hybrid DFT (HSE06) gives Ga2SeTe2 (space group Imm2, no. 44) (+2.25% uniaxial strain along [100]) (remark: doubtful) a hole effective mass m_h* harmonically averaged over directions of 0.446 m_e.